Simulation summary

With optB86b-vdW, we obtain for 4Ha-TaSe2 an energy of formation of -0.82 eV/atom.
Calculations on Ra6TmAc(BO3)6 (R-3) with PBE0 yield an energy of formation of -2.92 eV/atom.
Calculations on BaNb2O6 (P4mm) with r2SCAN yield an energy of formation of -3.04 eV/atom.
With r2SCAN, we obtain for TiIr (Cmmm) an energy of formation of -0.96 eV/atom.
Calculations on W3Si2O13 (P1) with r2SCAN+U yield an energy of formation of -2.47 eV/atom.
Calculations on BaSn2O5 (Pbam) with HSE06 yield an energy of formation of -2.00 eV/atom.
With r2SCAN, we obtain for Mg2CdAs2 (I41/acd) an energy of formation of -0.58 eV/atom.
With r2SCAN, we obtain for PtAu2Al6 (I4/mcm) an energy of formation of -0.35 eV/atom.
With r2SCAN, we obtain for Lu3Pd8Sb4 (Fm-3m) an energy of formation of -0.83 eV/atom.
Calculations on Al3Zr7N11 (P31m) with r2SCAN yield an energy of formation of -1.75 eV/atom.
With r2SCAN, we obtain for YPtAsO6 (P312) an energy of formation of -1.90 eV/atom.
With r2SCAN+U, we obtain for Tl4TiSnO6 (P21/m) an energy of formation of -1.65 eV/atom.
With r2SCAN, we obtain for InPb2Bi2 (I4/mmm) an energy of formation of 0.08 eV/atom.
Calculations on Li3La6ZnIn3Se16 (R3c) with r2SCANh yield an energy of formation of -1.72 eV/atom.
Calculations on Sr(IO3)2 (P21) with r2SCAN+rVV10 yield an energy of formation of -1.16 eV/atom. When Sr(IO3)2 (P-1) is measured, the formation enthalpy is -1019.2 kJ/mol, or -1.1737 eV/atom (298 K).
Calculations on DyBiSbAsSe6 (P21/m) with r2SCAN+rVV10 yield an energy of formation of -0.71 eV/atom.